Simulation summary

r²SCAN predicts that cubic calcium gallium nitride Ca6Ga2N (Fm-3m, cubic) has a volume-normalised absorption cross-section of a small spherical particle in water over 400–700 nm of 21 μm²/μm³ and a volume-normalised absorption cross-section of a small spherical particle in water over 700–1350 nm of 10 μm²/μm³.
r²SCAN gives Y2In3Sn (Pmm2) a mean Y Bader volume of 18.7 Å^3, a mean In Bader volume of 28.2 Å^3 and a mean Sn Bader volume of 30.8 Å^3.
r2SCAN+U+rVV10 predicts that CoMnO4 (C2/m) has a J_s of 0.76 T.
r²SCAN gives tetragonal scandium nickel rhodium boride ScNi2RhB (P4/mmm, tetragonal) a bulk modulus of 186 GPa.